First-principles data

DFT-HSE06 gives an In_Al center in CuZn2AlTe4 (I-42m) (1 in 5) an energy of substitution of 0.39 eV.
MS1 gives an Au_Ni center in NiHfP2 (P4/nmm) (1 in 8) (remark: doubtful: it includes the strain energy of another functional's geometry) an energy of substitution of 2.08 eV.
DFT (LDA) predicts that a Re_Si center (next to 6 Co and 3 Ti) in TiCoSi (P31m) (1 in 9) (remark: doubtful: it includes the strain energy of another functional's geometry) has an energy of substitution of 2.95 eV.
DFT-HSE06 gives a Ti_Si center in TaSi2 (P3_212) (1 in 18) an energy of substitution of 0.95 eV.
PBEsol+D3(BJ) predicts that a Rb_Cs center (site 2 of 2) in Cs2GeSe4 (C2/m) (1 in 12) (remark: doubtful: it includes the strain energy of another functional's geometry) has an energy of substitution of 0.18 eV.
vdW-DF-C09 gives a Sb_Te center (site 3 of 8) in HfZr2PtTe8 (P3m1) (1 in 32) (remark: doubtful: it includes the strain energy of another functional's geometry) an energy of substitution of 1.27 eV.
DFT-HSE06 gives a Ge_Al center (next to 8 Al and 4 Zr) in ZrTi2Al5 (I4/mmm) (1 in 25) (remark: doubtful: it includes the strain energy of another functional's geometry) an energy of substitution of 0.12 eV.
r2SCAN+rVV10 gives a Nb_Te center (6-fold site) in β-As2Te3 (1 in 21) (remark: doubtful: it includes the strain energy of another functional's geometry) an energy of substitution of 0.90 eV.
WC gives a Nb_La center in double perovskite MgLa2GeO6 (1 in 8) (remark: doubtful: it includes the strain energy of another functional's geometry) an energy of substitution of 6.32 eV.
DFT-r2SCAN predicts that a P_S center in BiGaO2S (P4mm) (1 in 6) has an energy of substitution of 2.61 eV.
DFT-HSE06 gives a Cr_Ca center in CaTi2O4 (Cmcm) (1 in 6) (remark: doubtful: it includes the strain energy of another functional's geometry) an energy of substitution of 0.31 eV.
DFT-PBEsol gives Rh substituting for Ni in NiAl2O4 (I41/amd) (1 in 4) (remark: doubtful) an energy of substitution of 2.46 eV.
PET-OMat-S+D3(BJ) (machine-learned potential) predicts that a Sb_S center (site 1 of 6) in BiAs3S6 (P2_1/m) (1 in 24) has an energy of substitution of 0.92 eV.
DFT-PBEsol predicts that an Al_Mg center (site 2 of 3) in Mg5RhCu4 (P4/mmm) (1 in 20) (remark: doubtful) has an energy of substitution of -0.44 eV.
SevenNet-l3i5 (machine-learned potential) predicts that a Cl_N center in zinc-blende GaN (1 in 16) has an energy of substitution of 2.16 eV.
PET-OMAD-S (machine-learned potential) gives In substituting for Zn in BaZn3P3 (Pm-3n) (1 in 12) an energy of substitution of 0.26 eV.